Q: What does DFT (r2SCAN) give for AgCa2Cu in P4/mmm?
A: The field gradient Vzz (Ca) is 0.01 ×10²¹ V/m², the field gradient Vzz (Cu) is 0.37 ×10²¹ V/m², the field gradient's asymmetry (Cu) is 0.00, the quadrupole coupling size (Cu) is 1.95 MHz, the highest NQR line (Cu) is 0.974 MHz and the field gradient Vzz (Ag) is -1.09 ×10²¹ V/m².

Task: estimate the DFT (r2SCAN) result for Bi2CNi4 in I4/mmm.
Answer: field gradient Vzz (C) -0.22 ×10²¹ V/m², field gradient's asymmetry (C) 0.00, field gradient Vzz (Bi) 14.0 ×10²¹ V/m², field gradient's asymmetry (Bi) 0.00, quadrupole coupling size (Bi) 143 MHz and highest NQR line (Bi) 23.8 MHz

Task: estimate the DFT (r2SCAN) result for Li2UHf2Se6 in C2/m.
Answer: field gradient Vzz (Li) 0.03 ×10²¹ V/m², field gradient Vzz (Hf) -4.85 ×10²¹ V/m², field gradient's asymmetry (Hf) 0.41, quadrupole coupling size (Hf) 395 MHz and highest NQR line (Hf) 83.2 MHz

Q: What does r2SCAN+rVV10 give for AcNa2PmSe4 in P2/m?
A: The field gradient Vzz (Ac) is 8.50 ×10²¹ V/m² and the field gradient's asymmetry (Ac) is 0.61.

Q: What does r2SCAN+rVV10 give for BiCs5F2O4 in Amm2?
A: The field gradient Vzz (Bi) is -2.77 ×10²¹ V/m², the field gradient's asymmetry (Bi) is 0.51, the quadrupole coupling size (Bi) is 28.3 MHz, the highest NQR line (Bi) is 4.61 MHz, the field gradient Vzz (F) is 0.94 ×10²¹ V/m² and the field gradient's asymmetry (F) is 0.44.

Q: What does r2SCAN+U+rVV10 give for Cl6Fr2V in I4/mmm?
A: The field gradient Vzz (Fr) is -3.32 ×10²¹ V/m², the field gradient's asymmetry (Fr) is 0.39, the field gradient Vzz (V) is 9.78 ×10²¹ V/m², the field gradient's asymmetry (V) is 0.07, the quadrupole coupling size (V) is 12.3 MHz and the highest NQR line (V) is 2.63 MHz.

Q: What does DFT (r2SCAN) give for RuZn7 in Fm-3m?
A: The field gradient Vzz (Ru) is 0.00 ×10²¹ V/m².

Task: estimate the DFT (r2SCAN) result for Cu2S2SeSi in Imm2.
Answer: field gradient Vzz (Cu) 3.06 ×10²¹ V/m², field gradient's asymmetry (Cu) 0.02, quadrupole coupling size (Cu) 16.3 MHz, highest NQR line (Cu) 8.13 MHz, field gradient Vzz (Si) -3.52 ×10²¹ V/m² and field gradient's asymmetry (Si) 0.46

Q: What does DFT (r2SCAN) give for As4Ca2F2Fe4K in I4/mmm?
A: The field gradient Vzz (K) is -1.00 ×10²¹ V/m², the field gradient's asymmetry (K) is 0.22, the quadrupole coupling size (K) is 1.46 MHz, the highest NQR line (K) is 0.735 MHz, the field gradient Vzz (Ca) is 0.57 ×10²¹ V/m² and the field gradient's asymmetry (Ca) is 0.11.

Task: estimate the DFT (r2SCAN) result for Cu3LaY in Cmcm.
Answer: field gradient Vzz (La) 3.17 ×10²¹ V/m², field gradient's asymmetry (La) 0.16, quadrupole coupling size (La) 15.8 MHz, highest NQR line (La) 3.38 MHz, field gradient Vzz (Y) -1.40 ×10²¹ V/m² and field gradient's asymmetry (Y) 0.54

Task: estimate the DFT (r2SCAN) result for InLuO3 in P63cm.
Answer: field gradient Vzz (In) -12.3 ×10²¹ V/m², field gradient's asymmetry (In) 0.04, quadrupole coupling size (In) 229 MHz and highest NQR line (In) 38.2 MHz

Q: What does DFT (r2SCAN) give for CoScSi3 in Cmmm?
A: The field gradient Vzz (Sc) is 1.83 ×10²¹ V/m², the field gradient's asymmetry (Sc) is 0.25, the quadrupole coupling size (Sc) is 9.71 MHz, the highest NQR line (Sc) is 2.07 MHz, the field gradient Vzz (Co) is -3.57 ×10²¹ V/m² and the field gradient's asymmetry (Co) is 0.07.

Q: What does DFT (r2SCAN) give for Ga3N3Nb2Sc4 in C2/c?
A: The field gradient Vzz (Nb) is 3.38 ×10²¹ V/m², the field gradient's asymmetry (Nb) is 0.46, the quadrupole coupling size (Nb) is 26.1 MHz and the highest NQR line (Nb) is 4.28 MHz.

Q: What does DFT (r2SCAN) give for CsNaO3Th in P21/m?
A: The field gradient Vzz (Cs) is -21.7 ×10²¹ V/m², the field gradient's asymmetry (Cs) is 0.02, the quadrupole coupling size (Cs) is 1.80 MHz, the highest NQR line (Cs) is 0.385 MHz, the field gradient Vzz (Na) is -2.10 ×10²¹ V/m² and the field gradient's asymmetry (Na) is 0.57.

Q: What does DFT (r2SCAN) give for Ba2MgPd2 in C2/m?
A: The field gradient Vzz (Mg) is 0.07 ×10²¹ V/m², the field gradient's asymmetry (Mg) is 0.11, the quadrupole coupling size (Mg) is 0.331 MHz and the highest NQR line (Mg) is 0.099 MHz.

Task: estimate the DFT (r2SCAN) result for CeCo4B in P6/mmm.
Answer: field gradient Vzz (B) -0.38 ×10²¹ V/m², field gradient's asymmetry (B) 0.00, quadrupole coupling size (B) 0.372 MHz and highest NQR line (B) 0.186 MHz

Q: What does DFT (r2SCAN) give for Au2GePd8 in C2/m?
A: The field gradient Vzz (Ge) is 5.88 ×10²¹ V/m², the field gradient's asymmetry (Ge) is 0.63, the quadrupole coupling size (Ge) is 27.9 MHz and the highest NQR line (Ge) is 4.50 MHz.

Task: estimate the r2SCAN+rVV10 result for C11H14BrNO3S in P-1.
Answer: field gradient Vzz (N) -8.64 ×10²¹ V/m², field gradient's asymmetry (N) 0.44, quadrupole coupling size (N) 4.27 MHz, highest NQR line (N) 3.68 MHz, field gradient Vzz (S) 5.48 ×10²¹ V/m² and field gradient's asymmetry (S) 0.13

Q: What does DFT (r2SCAN) give for BaGaAlO4 in C2?
A: The field gradient Vzz (Ba) is -13.0 ×10²¹ V/m², the field gradient's asymmetry (Ba) is 0.51, the quadrupole coupling size (Ba) is 74.4 MHz, the highest NQR line (Ba) is 38.8 MHz, the field gradient Vzz (Ga) is -3.23 ×10²¹ V/m² and the field gradient's asymmetry (Ga) is 0.79.

Task: estimate the r2SCAN+rVV10 result for KTlGeS3 in C2/m.
Answer: field gradient Vzz (Ge) 6.97 ×10²¹ V/m², field gradient's asymmetry (Ge) 0.97, quadrupole coupling size (Ge) 33.0 MHz and highest NQR line (Ge) 5.06 MHz

Task: estimate the r2SCAN+rVV10 result for BiLaMgSn in Pmmm.
Answer: field gradient Vzz (La) 3.97 ×10²¹ V/m², field gradient's asymmetry (La) 0.81, quadrupole coupling size (La) 19.8 MHz, highest NQR line (La) 3.94 MHz, field gradient Vzz (Mg) -0.71 ×10²¹ V/m² and field gradient's asymmetry (Mg) 0.79

Task: estimate the DFT (r2SCAN) result for Co6NiY12 in Im-3.
Answer: field gradient Vzz (Y) -4.47 ×10²¹ V/m², field gradient's asymmetry (Y) 0.53, field gradient Vzz (Co) 4.77 ×10²¹ V/m², field gradient's asymmetry (Co) 0.76, quadrupole coupling size (Co) 48.5 MHz and highest NQR line (Co) 9.74 MHz

Task: estimate the DFT (r2SCAN) result for AgLiN2O6 in C2/c.
Answer: field gradient Vzz (Li) -0.033 ×10²¹ V/m², field gradient's asymmetry (Li) 0.24, quadrupole coupling size (Li) 0.032 MHz, highest NQR line (Li) 0.016 MHz, field gradient Vzz (Ag) 4.01 ×10²¹ V/m² and field gradient's asymmetry (Ag) 0.87

Task: estimate the DFT (r2SCAN) result for Ge2PdZr6 in P-62m.
Answer: field gradient Vzz (Pd) 18.0 ×10²¹ V/m², field gradient's asymmetry (Pd) 0.00, quadrupole coupling size (Pd) 287 MHz, highest NQR line (Pd) 86.1 MHz, field gradient Vzz (Ge) 4.89 ×10²¹ V/m² and field gradient's asymmetry (Ge) 0.00